DFT results

[scalar-relativistic ωB97M-V] He + W system (two neutral atoms in free space), lowest electronic state found, relative to the separate atoms (remark: not checked against measurements; lacks spin-orbit coupling, which matters here): interaction energy (0.6 Å apart) = 142.0 eV, interaction energy (0.7 Å apart) = 84.25 eV, interaction energy (0.8 Å apart) = 51.98 eV, interaction energy (0.9 Å apart) = 32.81 eV, interaction energy (1 Å apart) = 20.86 eV, interaction energy (1.1 Å apart) = 13.10 eV
[r²SCAN] Al-doped monoclinic Hf0.5Zr0.5O2 (P21/c) with Al on 6.25% of cation sites and charge-compensating vacancies on 1.56% of O sites, clamped to the polar phase's (001) plane at -1% biaxial strain, in its own lowest orientation, one quasi-random Hf15Zr15Al2O63 cell (remark: not checked against measurements): shortest edge of the pseudocubic cell = 4.980 Å, middle edge of the pseudocubic cell = 5.208 Å, longest edge of the pseudocubic cell = 5.325 Å